{"compound": "CrCoCu3Se4", "space_group": "P-42m, #111", "method": "DFT (r2SCAN)", "average volume per atom [Å³ per atom]": 19.6}
{"compound": "Fe2Rb3Br2Cl7", "space_group": "C2/m, #12", "method": "r²SCAN+U+rVV10", "max. atomic moment [μ_B]": 3.94, "spontaneous magnetization [T]": 0.00, "energy of the lowest non-ferromagnetic order relative to the ferromagnetic state [meV per magnetic atom]": -73}
{"compound": "half-Heusler RhScTe", "method": "DFT (r2SCAN)", "average volume per atom [Å³ per atom]": 20.6}
{"compound": "CaReO3", "space_group": "Pnma", "method": "DFT-PBEsol", "max. atomic moment [μ_B]": 0.87, "spontaneous magnetization [T]": 0.00, "energy of the lowest non-ferromagnetic order relative to the ferromagnetic state [meV per magnetic atom]": -109}
{"compound": "V3LiO6", "space_group": "Cm, #8", "method": "DFT (r2SCAN)", "ρ [g/cm3]": 4.36, "decomposition energy ΔE_d (compound minus competing phases) [meV per atom]": 12, "cohesive energy (E_coh) [eV/atom]": 5.89}
{"compound": "TiAg2BaSe4", "space_group": "Cc, #9", "method": "hybrid DFT (HSE06)", "calculated minimum direct band gap [eV]": 2.47}
{"compound": "CdLi2Ge", "space_group": "R-3m, #166", "method": "DFT (r2SCAN)", "ρ [g/cm3]": 4.92, "decomposition energy ΔE_d (compound minus competing phases) [meV per atom]": 43, "cohesive energy (E_coh) [eV/atom]": 2.31, "DOS(E_F) [per eV per atom]": 0.14}
{"compound": "PaAlSr2O6", "space_group": "I4/m, #87", "method": "hybrid DFT (HSE06)", "calculated bandgap energy [eV]": 5.36}
{"compound": "Sn4Rh", "space_group": "C2/m, #12", "method": "DFT (r2SCAN)", "ρ [g/cm3]": 7.84, "cohesive energy (E_coh) [eV/atom]": 3.87, "DOS(E_F) [per eV per atom]": 0.443}
{"compound": "FeSr3O5", "space_group": "Immm, #71", "method": "r²SCAN+U", "max. atomic moment [μ_B]": 3.47, "spontaneous magnetization [T]": 0.36, "magnitude of the spin polarisation P at the Fermi energy [%]": 100, "energy of the lowest non-ferromagnetic order relative to the ferromagnetic state [meV per magnetic atom]": 5}
{"compound": "actinium oxyiodide", "space_group": "P4/nmm, #129", "method": "DFT-PBE", "average volume per atom [Å³ per atom]": 31.9}
{"compound": "AgTlS", "space_group": "Cmme, #67", "method": "optB86b-vdW", "calculated bandgap energy [eV]": 0.51}
{"compound": "Cu3KSe3", "space_group": "Fmmm, #69", "method": "r²SCAN+rVV10", "average volume per atom [Å³ per atom]": 22.2}
{"compound": "GaNi3Mg2H2", "space_group": "P4/mmm, #123", "method": "DFT (r2SCAN)", "decomposition energy ΔE_d (compound minus competing phases) [meV per atom]": 53, "DOS(E_F) [per eV per atom]": 0.26}
{"compound": "Pt3Th2Si5", "space_group": "Ibam, #72", "method": "DFT (r2SCAN)", "ρ [g/cm3]": 11.07, "decomposition energy ΔE_d (compound minus competing phases) [meV per atom]": 38, "cohesive energy (E_coh) [eV/atom]": 6.21, "DOS(E_F) [per eV per atom]": 0.25}
{"compound": "Bi2CuO2I3", "space_group": "C2221", "method": "r²SCAN+rVV10", "calculated bandgap energy [eV]": 0.00}
{"compound": "Ni5Ga3Ge2", "space_group": "Cmcm", "method": "DFT (r2SCAN)", "average volume per atom [Å³ per atom]": 12.8}
{"compound": "W2Nd3N6", "space_group": "I4/mmm, #139", "method": "DFT (r2SCAN)", "formation energy from the elements [eV/atom]": -1.25}
{"compound": "strontium iodide", "space_group": "I41/amd, #141", "method": "r²SCAN+rVV10", "formation energy from the elements [eV/atom]": -1.89, "experiment": "SrI2 (Pbca): formation enthalpy = -136.1 kcal/mol, or -1.967 eV/atom (298 K)"}
{"compound": "KAuO", "space_group": "Imma", "method": "hybrid DFT (HSE06)", "calculated minimum direct band gap [eV]": 2.85, "ρ [g/cm3]": 4.54, "decomposition energy ΔE_d (compound minus competing phases) [meV per atom]": 37}
{"compound": "MnCaO2", "space_group": "I41/amd, #141", "method": "hybrid DFT (HSE06)", "average volume per atom [Å³ per atom]": 12.3}
{"compound": "Mn5SbTe8", "space_group": "P3m1, #156", "method": "r²SCAN+rVV10", "max. atomic moment [μ_B]": 4.37, "spontaneous magnetization [T]": 0.00, "energy of the lowest non-ferromagnetic order relative to the ferromagnetic state [meV per magnetic atom]": -139}
{"compound": "Fe2YS4", "space_group": "P-1, #2", "method": "DFT (r2SCAN)", "max. atomic moment [μ_B]": 3.51, "spontaneous magnetization [T]": 0.00, "energy of the lowest non-ferromagnetic order relative to the ferromagnetic state [meV per magnetic atom]": -113}
{"compound": "LaSr2Li2N3", "space_group": "P3m1, #156", "method": "rev-vdW-DF2", "formation energy from the elements [eV/atom]": -0.74}
{"compound": "TlRhF4", "space_group": "C2/c", "method": "DFT (r2SCAN)", "ρ [g/cm3]": 7.15, "cohesive energy (E_coh) [eV/atom]": 3.74}
{"compound": "Pb8InRb5", "space_group": "R-3m, #166", "method": "r²SCAN+rVV10", "bulk modulus B_0 [GPa]": 17}
{"compound": "PdEuO2", "space_group": "P4/mmm, #123", "method": "DFT (r2SCAN)", "formation energy from the elements [eV/atom]": -1.95}
{"compound": "Au2Cs3Cl", "space_group": "Cmcm, #63", "method": "r²SCAN+rVV10", "average volume per atom [Å³ per atom]": 38.8}
{"compound": "Ce2SeF4", "space_group": "R-3m, #166", "method": "DFT (r2SCAN)", "formation energy from the elements [eV/atom]": -3.91}
{"compound": "Mo2CaO4", "space_group": "I-4m2, #119", "method": "DFT (r2SCAN)", "average volume per atom [Å³ per atom]": 11.7}
{"compound": "FeP2S2", "space_group": "P21/c, #14", "method": "DFT (r2SCAN)", "average volume per atom [Å³ per atom]": 14.6}
{"compound": "marcasite-type osmium diphosphide", "space_group": "Pnnm, #58", "method": "DFT (r2SCAN)", "net magnetic moment μ [μ_B/atom]": 0.00}